Computed values

Within GGA-PBEsol, the (110) surface of Ti5Mo3 [P4/mmm] (9.0 Å film) is found to have a near-Fermi-level density of states (DOS, window half-width ≈ 0.2 eV) of 1.435 states/eV per atom.